DFT results

Calculations on the zinc titanium fluoride ZnTiF6 [R-3] with DD-r2SCANH+SOC yield a calculated smallest direct gap of 9.496 eV.

With HISS, we obtain for ZnHfBi intermetallic [P4/nmm] a lowest optical phonon at the zone centre (negative if imaginary) of 70.32 cm⁻¹.